Computed values

Crystal	Symmetry	Method	Average nearest-neighbor distance at the 6-coordinate Co site [Å]
Ti4Pt3CoSi8	Pm, monoclinic	PBE	2.359